Ca$_2$Pd$_3$In (space group No. 166) by revTPSS => theoretical band gap 0.0 eV
Fe$_3$Cu$_4$Ga (space group No. 123), in the unit cell of Fe$_3$Co$_4$Ga by r2SCAN => net moment 1.1 μB per atom